Compound  Space group  Case  Functional  Remark  Result
MgBa2Si2O7  C2/c  point defect V_Ba, growth conditions most conducive to defect formation  r²SCAN with HSE06 band edges  further charges may be stable  formation energy with Fermi level at valence band top (charge +1) 5.61 eV; formation energy with Fermi level at valence band top (charge 0) 5.04 eV; formation energy with Fermi level at valence band top (charge -1) 5.35 eV; formation energy with Fermi level at valence band top (charge -2) 7.57 eV
pyrochlore La2Hf2O7  Fd-3m  F on O's site, site 48f at 0.42 0.12 0.12, in the growth that favours it most  r²SCAN with HSE06 band edges  -  formation energy with Fermi level at valence band top (charge +1) -4.28 eV